With r2SCAN, we obtain for TlRuSr2O6 in C2/m (remark: not the ground state) a lattice constant a of 9.897 angstrom, a lattice constant b of 5.733 angstrom and a length of lattice vector c of 5.855 angstrom. Calculations on PtSe2 in R-3m with r2SCAN+rVV10 yield a lattice constant a of 3.708 angstrom and a length of lattice vector c of 33.23 angstrom. With PBEsol, we obtain for CrPt4PdP in P4/mmm a lattice constant a of 3.892 angstrom and a length of lattice vector c of 6.791 angstrom. Calculations on Nb2ZrCN2 in P-3m1 with r2SCAN yield a lattice constant a of 3.185 angstrom, a length of lattice vector c of 7.761 angstrom, a ρ_calc of 7.721 g/cc, an average nearest-neighbor distance of 2.231 angstrom and a shortest interatomic contact of 2.204 angstrom. With r2SCAN, we obtain for Pt replacing Ni in NiZr4P in P4/mcc (with 25% platinum) a lattice constant a of 6.478 angstrom, a length of lattice vector c of 5.369 angstrom, an average nearest-neighbor distance at the 10-coordinate dopant site of 2.790 angstrom and a per-atom volume change ΔV/V_0 of 1.222 %. With HSE06, we obtain for RbMgCrF6 in P312 a lattice constant a of 5.254 angstrom and a length of lattice vector c of 6.134 angstrom. With r2SCAN, we obtain for MgZn2Te3 in Cc a lattice constant a of 7.630 angstrom, a lattice constant b of 13.25 angstrom and a length of lattice vector c of 7.612 angstrom. Calculations on Sn3Sc4 in I-43d with r2SCAN yield a lattice constant a of 8.757 angstrom. With r2SCAN, we obtain for GaZn2LaGe in P4/nmm a lattice constant a of 4.309 angstrom and a length of lattice vector c of 10.50 angstrom. Calculations on Pt3RhNb4 in P4/mmm with r2SCAN yield a lattice constant a of 2.810 angstrom and a length of lattice vector c of 16.24 angstrom. With r2SCAN, we obtain for Sb replacing Te in Ba2GeTe2F2 in P-4m2 (1 out of 8) a lattice constant a of 4.493 angstrom, a length of lattice vector c of 10.08 angstrom, an average nearest-neighbor distance at the 2-coordinate dopant site of 2.720 angstrom and a per-atom volume change ΔV/V_0 of -1.003 %. Calculations on Ge replacing Al (site 4 of 6) in Al6Ni4PtIr in P1 (1 out of 18) with r2SCAN yield a lattice constant a of 2.921 angstrom, a lattice constant b of 6.535 angstrom, a length of lattice vector c of 8.278 angstrom, an average nearest-neighbor distance at the 13-coordinate dopant site of 2.687 angstrom and a per-atom volume change ΔV/V_0 of 0.238 %. Calculations on SnAg2La5 in I4/mcm with r2SCAN yield a lattice constant a of 8.566 angstrom and a length of lattice vector c of 13.66 angstrom. With r2SCAN, we obtain for Ga2Ba6O in P21/c a lattice constant a of 7.764 angstrom, a lattice constant b of 8.216 angstrom and a length of lattice vector c of 13.47 angstrom. Calculations on AlGa3In3Sb7 in Cm with r2SCAN yield a lattice constant a of 14.80 angstrom, a lattice constant b of 4.466 angstrom and a length of lattice vector c of 13.41 angstrom. With r2SCAN, we obtain for Cu substituting for Pt (site 3 of 4) in Ti2Pt9Pd in P4/mmm (1 in 18) a lattice constant a of 3.909 angstrom, a length of lattice vector c of 11.76 angstrom, an average nearest-neighbor distance at the 12-coordinate dopant site of 2.721 angstrom and a per-atom volume change ΔV/V_0 of -0.795 %.